First-principles data

With harmonic transition-state theory on RPBE//rev-vdW-DF2, we obtain for the dissociation of adsorbed AlF2 into adsorbed AlF and F on Ir(111) a log10 kf(200 °C) in s⁻¹ of -0.9, a log10 kf(300 °C) in s⁻¹ of 1.4, a log10 kf(400 °C) in s⁻¹ of 3.0 and a 300 °C reverse rate constant per site at unit coverages, log10(k/s⁻¹) of 10.8. With r2SCAN+rVV10, we obtain for pseudomorphic Nb/Ag(100) (1 ML film) a WF of 4.71 eV, a shortest distance between the first layer and substrate Ag atoms of 2.93 angstrom, an average Bader charge of the first-layer atoms of 0.34 e, a magnitude of the Hirshfeld spin moment per top-layer atom of 0.33 Bohr magnetons and a top-layer εd relative to EF of 0.62 eV. With binary-encounter-Bethe (BEB) theory on Hartree-Fock orbitals with an ωB97M-V threshold, we obtain for gaseous Ga(CH2SiMe3)Cl2 (name: dichloro(trimethylsilylmethyl)gallium) (remark: not checked against measurements) a peak total electron-impact ionisation cross-section of 22.6 Å² and an electron energy at the ionization cross section maximum of 73 eV. With DFT-HSE06, we obtain for lithium incorporated on the aluminum sublattice in α-alumina (remark: the host's gap may be too narrow) a (+1/0) charge transition level above the VBM of 0.63 eV, a (+1/0) charge transition level below the CBM of 7.48 eV, a (0/-1) charge transition level above the VBM of 1.06 eV, a (0/-1) charge transition level below the CBM of 7.05 eV, a (-1/-2) charge transition level above the VBM of 1.45 eV and a (-1/-2) charge transition level below the CBM of 6.66 eV. With ωB97X-D3(BJ), we obtain for gaseous Si(nPr)Cl3⁺ (doublet, cation of: trichloro(propyl)silane) a Hirshfeld charge q(Si) of 0.43 e, a Hirshfeld charge on the propyl ligand of 0.46 e, a Hirshfeld charge per Cl atom of 0.04 e, a Hirshfeld spin population on the Si atom of 0.16, a Hirshfeld spin population on the propyl ligand of 0.65 and a Hirshfeld spin population ρ_spin of each Cl of 0.07. Calculations on oxygen vacancy in amorphous In–Ga–Zn–O (In:Ga:Zn = 1:4:1) (independent structural model 3 with 174 atoms) with r2SCAN + transition-state theory (remark: a learned potential made the glass; not checked against measurements) yield an activation energy of the defect's diffusivity at charge +2, 100 to 400 °C of 1.57 eV and a log10 of the diffusion pre-exponential factor D0 in cm²/s, charge state +2, 100 to 400 °C of 0.3. With r2SCAN+rVV10, we obtain for an S vacancy with added 2 F near the interface of amorphous SiO2 on monolayer MoS2 (1.5 Å into the monolayer MoS2 from interface 1) (remark: one site in one model; a nearby site is lower; a lower state of another sort isn't counted; the defect moves or rebonds away from this site; includes a wider rearrangement of the stack; the same calculation in HSE06 missed its lab check) an Et − EV (0/-1, ML MoS2) of 0.65 eV. Calculations on a WS2/MoS2/WS2 trilayer with AbA BaB AbA stacking (registry given bottom first, anions in caps, strained to a shared lattice constant a) with rev-vdW-DF2 (remark: not checked against measurements) yield an interlayer gap d between layers 1 and 2 from the bottom, measured between facing atomic planes of 3.052 angstrom and an interlayer gap d between layers 2 and 3 from the bottom, measured between facing atomic planes of 3.052 angstrom. Calculations on the reaction HF(g) → F(surface) + 1/2 H2(g) on Al(110) surface carrying 8.9 adsorbed fluorine atoms per nm², with no termination before adsorption (surface unit cell of 0.90 nm²) with RPBE//r2SCAN+rVV10 (remark: r2SCAN+rVV10 missed its lab check; a rebuilt layer, which a real surface needn't reach) yield an average reaction energy from zero to this coverage of -1.56 eV. Calculations on the reaction O-[C6H15Si]* + Ru(EtCp)2 → O-Ru(EtCp)* + [C6H15Si]EtCp (Ru(EtCp)2 = bis(ethylcyclopentadienyl)ruthenium) at a full inhibitor layer of butyl(dimethylamino)dimethylsilane (bound by SiMe2(nBu)(NMe2) + H* → SiC6H15* + C2H7N; 2.1 per nm²) on amorphous SiO2 film surface with an areal OH density of 4.1/nm² (1.45 nm² supercell, gas pressure 10 Pa) with transition-state theory on optB88-vdW//r2SCAN+rVV10 (remark: not checked against measurements; from a constrained structure, not a true saddle; one patch of a glass that a learned potential made; the final products' energy is unknown; the slab has a lower form; with estimated vibrations) yield a log10 of the net turnover frequency in s⁻¹ at 150 °C, neglecting competing reactions of -43.0, a log10 of the net turnover frequency in s⁻¹ at 250 °C, neglecting competing reactions of -35.4 and a log10 of the net turnover frequency in s⁻¹ at 350 °C, neglecting competing reactions of -30.2. Calculations on the product complex of the gas-phase reaction Zr(N(CH3)2)4 + Si(NH2)4 → Zr(NHSi(NH2)3)(N(CH3)2)3 + HN(CH3)2 (singlet; second reactant: a molecular model of an amino group; surface modeled: silicon nitride) with ωB97M-V//ωB97X-D3(BJ) (remark: not checked against measurements) yield a relative enthalpy ΔH at 298 K (isolated reactants taken as zero) of -103.7 kJ/mol. With DD-RSH-CAM, we obtain for magnesium incorporated on the hafnium sublattice in monoclinic hafnium oxide [P21/c] (remark: this charge state isn't settled) a nearest-neighbour Mg–O distance, charge state +2 of 1.97 angstrom, an off-centre displacement of the Mg atom at charge +2 of 0.37 angstrom, a nearest-neighbour Mg–O distance, charge state +1 of 2.00 angstrom, an off-centre displacement of the Mg atom at charge +1 of 0.46 angstrom, a nearest-neighbour Mg–O distance, charge state 0 of 2.03 angstrom and an off-centre displacement of the Mg atom at charge 0 of 0.24 angstrom.